According to r²SCAN, a (100) slab of BaIrSnGe in No. 129 (8.4 Å film) (remark: doubtful) has a density of states within about 0.2 eV of the Fermi level of 0.393 states/eV per atom. According to LDA, HgPb2Br4 in C2/m (remark: doubtful: it includes the strain energy of another functional's geometry) has a formation energy of -0.88 eV per atom. According to HSE06, a (100) slab of NbFe4B2 in No. 65 (5.0 Å film) has a magnetic moment of 1.46 μB per atom. At the r2SCAN+D3(BJ) level, P substituting for Se (site 1 of 4) in 4H-NbSe2 in P-6m2 (1 in 24) shows a density of states within about 0.4 eV of the Fermi level of 0.710 states/eV per atom. According to r²SCAN, NbCu4 in I4/m has a lattice constant a of 5.683 Å, a lattice constant c of 3.973 Å, a density of 8.985 g/cm³, a mean distance to the nearest neighbour of 2.474 Å and a mean distance from Nb to its 12 nearest neighbours of 2.653 Å. At the PBEsol level, a (001) slab of CaCu4P2 in No. 136 (7.5 Å film) shows a work function of 4.39 eV. At the HSE06 level, a neutral B-on-Ir antisite defect in Ba2Ir2BGe2 in No. 12 (28-atom cell) shows a density of states within about 0.4 eV of the Fermi level of 0.237 states/eV per atom. According to MS0, Pb substituting for Ag in AuAg2In in I4/mmm (1 in 18) has a density of states within about 0.4 eV of the Fermi level of 0.275 states/eV per atom. At the rSCAN level, a free-standing 2D crystal of SnZnSSe in No. 160 (3 layers) shows a hole mass (harmonic mean over directions) of 2.019 m_e. At the r²SCAN level, Pd3Pt3CoAl2 in No. 8 shows a largest spin moment on one atom of 2.098 μB. According to r²SCAN, ZrNbAlC in No. 164 has a density of states within about 0.4 eV of the Fermi level of 0.361 states/eV per atom. At the PBEsol level, a neutral Br-on-P antisite in Ca4PAsBr2 in P2/m (32-atom cell, from the pure elements) shows a formation energy of 0.40 eV. At the MACE-MPA-0 (machine-learned potential) level, a neutral Pd-on-Ni antisite defect (6-fold site) in PdNi5Se8 in No. 119 (28-atom cell, from the pure elements) shows a formation energy of 0.14 eV. According to PET-OMat-S (machine-learned potential), Mg3Ga2Al in Ibam has a shear modulus (Hill average) of 18.26 GPa, a Young's modulus (Hill average) of 48.75 GPa, a Poisson's ratio (Hill average) of 0.335, a longitudinal speed of sound in a polycrystal of 4.743 km/s, a transverse speed of sound in a polycrystal of 2.363 km/s and an elastic Debye temperature of 289.6 K. According to HSE06, the (10-10) surface of TaMoSi in P-62m (17.9 Å film) has a work function of 4.43 eV. According to r²SCAN, a substitutional Sn impurity at the Rh site in KRhTe2 in No. 160 (1 in 7) has a lattice constant a of 4.123 Å, a lattice constant c of 23.79 Å, a mean distance from the doped site to its 6 nearest neighbours of 2.987 Å and a change in volume per atom of 3.175 %. According to PBEsol, a substitutional Zn impurity at the vanadium site in nickel orthovanadate in No. 64 (1 in 4) has a net spin moment of the cell of 9 μB and a largest spin moment on one atom of 1.385 μB. At the HSE06 level, the (11-20) surface of Cd5S2Se3 in R3m (6.3 Å film) shows a mean distance to the nearest neighbour of 2.547 Å, a distance between the film's outermost nuclei of 4.690 Å and a shortest distance between two atoms of 2.464 Å. At the PBEsol level, a (0001) slab of VRu3 in No. 194 (6.3 Å film) shows a density of states within about 0.2 eV of the Fermi level of 1.297 states/eV per atom. According to r²SCAN, a (10-10) slab of Co3Si2 in No. 164 (9.7 Å film) has a density of states within about 0.2 eV of the Fermi level of 0.620 states/eV per atom. At the r²SCAN level, a neutral Hf vacancy (site 3 of 3) in Hf3Zr2CN4 in R3m (30-atom cell) shows a mean outward shift of the defect site's first shell of neighbours of 0.135 Å and a largest shift of a host atom of 0.140 Å. According to r²SCAN, VCo2NiSi5 in No. 44 has a density of states within about 0.2 eV of the Fermi level of 0.261 states/eV per atom. At the r²SCAN level, In2MnTeO8 in No. 65 shows a lattice constant a of 6.568 Å, a lattice constant b of 6.905 Å, a lattice constant c of 6.194 Å, a density of 6.386 g/cm³, a mean distance to the nearest neighbour of 1.936 Å and a shortest distance between two atoms of 1.845 Å. According to r²SCAN, a (110) slab of Hf4PdCu in No. 123 (11.2 Å film) has a work function of 3.87 eV.